According to harmonic transition-state theory on rev-vdW-DF2, the step NH3* → NH2* + H* on TMM-precovered Ru(10-15) (2.2 TMM/nm²) (1.35 nm² cell, tmm: trimethylenemethane) (remark: this method missed its lab check on clean surfaces' barriers; the layer rearranges into a lower form than its reference; the layer has a lower arrangement that the search missed; counts from the reactant's rearranged layer; the top may be too high, as its layer is in a higher form than the reactant's; the search may have missed a lower arrangement of the layer) has a log10 k_f(200 °C) in s⁻¹ of 4.7, a log10 k_f(300 °C) in s⁻¹ of 6.1 and a log10 k_f(400 °C) in s⁻¹ of 7.1.
According to harmonic transition-state theory on rev-vdW-DF2, the reaction Rh(acac)(cod)* → Rh(cod)* + acac* on Rh(211) precovered with 1.1 acac per nm² (1.78 nm² cell, acac: acetylacetonate, cod: 1,5-cyclooctadiene) (remark: this method missed its lab check on clean surfaces' barriers; the barrier may be far too high, as the path may not begin at the reactant's lowest pose; may be too fast, as any rise to the separated fragments isn't counted) has a log10 k_f(200 °C) in s⁻¹ of -3.3, a log10 k_f(300 °C) in s⁻¹ of -0.2, a log10 k_f(400 °C) in s⁻¹ of 1.9 and a log10(reaction probability per collision from the gas) at 300 °C, site blocking by the layer ignored of 0.0.
At the harmonic transition-state theory on optB88-vdW//rev-vdW-DF2 level, the reaction CH2CCH(CH2)O* + O* → CH2CH(O)CCH* + OH* on Ir(100) (remark: the same calculation in rev-vdW-DF2 missed its lab check on barriers) shows a lg(k_f/s⁻¹) at 200 °C, site-normalised, unit coverages of 4.8, a lg(k_f/s⁻¹) at 300 °C, site-normalised, unit coverages of 6.2, a lg(k_f/s⁻¹) at 400 °C, site-normalised, unit coverages of 7.2 and a log10 of the reverse reaction rate per site in s⁻¹ at unit coverages and 300 °C of 3.8.
At the harmonic transition-state theory on rev-vdW-DF2 level, the surface reaction HCOOH_ads → COOH_ads + H_ads on Mo(321) with 2.7 × 10¹⁴ cm⁻² of preadsorbed CH2CHCH2 (cell cross-section 1.11 nm^2) (remark: this method missed its lab check on clean surfaces' barriers; the barrier may be too high, as the path starts above the reactants' lowest state) shows a log10 k_f(200 °C) in s⁻¹ of 7.7, a log10 k_f(300 °C) in s⁻¹ of 8.7, a log10 k_f(400 °C) in s⁻¹ of 9.4 and a log10 of the reverse reaction rate per site in s⁻¹ at unit coverages and 300 °C of 3.1.
According to harmonic transition-state theory on rev-vdW-DF2, the bond-breaking step that turns adsorbed CH2C(O)CHCC into adsorbed CHC(O)CHCC plus hydrogen adatom on Al/Ru-terminated RuAl(110) (remark: this method missed its lab check on barriers) has a log10 k_f(200 °C) in s⁻¹ of 6.3, a log10 k_f(300 °C) in s⁻¹ of 7.4, a log10 k_f(400 °C) in s⁻¹ of 8.3 and a log10 of the reverse reaction rate per site in s⁻¹ at unit coverages and 300 °C of 7.1.
At the harmonic transition-state theory on r2SCAN+rVV10//rev-vdW-DF2 level, the reaction SiHCl3* → SiHCl2* + Cl* on Si-terminated tetragonal MoSi2(112) precovered with 12.1 O per nm² (1.24 nm² cell) (remark: the same calculation in rev-vdW-DF2 missed its lab check on clean surfaces' barriers; the surface itself rearranges; the layer has a lower arrangement that the search missed; may include a further rebuilding of the surface; the barrier may be too low, as DFT didn't follow the whole path) shows a log10 k_f(200 °C) in s⁻¹ of -1.8, a log10 k_f(300 °C) in s⁻¹ of 0.7, a log10 k_f(400 °C) in s⁻¹ of 2.5 and a log10 of the reverse reaction rate per site in s⁻¹ at unit coverages and 300 °C of 0.8.